Calculated properties

When O replacing C paired with Al replacing Si (OC–AlSi) in 4H-CSi (4H polytype, charge 0, spin 1/2, on the hexagonal site of C and the quasi-cubic site of Si, about C1 symmetry, nucleus: Si with 4 C at 1.87 to 1.89 Å, 2.9 Å from the atom with the most spin, the 2nd highest in isotropic coupling's size of 3 such) is calculated with PBEsol on HSE06 geometries (remark: the isotropic part lacks core polarization), the isotropic ²⁹Si hyperfine coupling a is -26.0 MHz and the axial ²⁹Si hyperfine coupling b (A∥ = a + 2b) is -1.57 MHz.